HfZrO4 (hafnium zirconate) (Pmmn, #59), (100) facet, 7.2 Å film | rev-vdW-DF2 | ionization potential 6.22 eV